First-principles data

Compound	Case	Functional	Remark	Fermi-level-independent charge state in the band gap of amorphous InGaZn4O7 [e]
oxygen vacancy near the a-HfO2/a-InGaZn4O7 interface	4.3 Å into the amorphous HfO2 from interface 1, at a site bonded to 3 Hf	TASK	one site in one model; shallow levels aren't counted; a lower structure may be missing	2
complex of one oxygen vacancy and 2 fluorine atoms near the a-Al2O3/a-InGaZn4O7 interface	0.2 Å into the amorphous Al2O3 from interface 1	r2SCAN	one site in one model; shallow levels aren't counted	0.00